1. HfWTi2O8 (Cmmm), neutral point defect Hf_{Ti}, 24-atom supercell: DFT-r2SCAN average nearest-neighbor outward relaxation at the defect site 0.069 angstrom, max. displacement of host atoms 0.096 angstrom
2. In5AlN3P3 (P3m1), neutral point defect In_{P} (site 3 of 3), 36-atom supercell: DFT-r2SCAN average nearest-neighbor outward relaxation at the defect site 0.267 angstrom, max. displacement of host atoms 0.281 angstrom
3. Y8As3Te4Se (R-3m), neutral point defect V_{Te} (site 2 of 2), 32-atom supercell: DFT-r2SCAN average nearest-neighbor outward relaxation at the defect site -0.066 angstrom, max. displacement of host atoms 0.079 angstrom
4. Ir5Ge7 (I4mm), neutral Ge vacancy (site 1 of 3), 36-atom cell: DFT-r2SCAN average nearest-neighbor outward relaxation at the defect site 0.064 angstrom, max. displacement of host atoms 0.238 angstrom